DFT results

vacuum-separated HfO₂ (-111) slab containing 6 cation layers and constructed from the monoclinic structure (space group P21/c), bare, doped with 1 Zr for Hf per 44 Å² cell, dopants in the outermost cation layer / LDA on r2SCAN+rVV10 geometries (remark: not checked against measurements) / solution energy (taking up monoclinic ZrO2 and giving off monoclinic HfO2): -0.125 eV per Zr / change on doping in the vacuum-level step (face near the dopants minus far face): -0.05 eV